gaseous NbH(CO)4 by PW6B95-D3(BJ)//ωB97X-D3(BJ) => energy of the triplet relative to the singlet 44.9 kJ/mol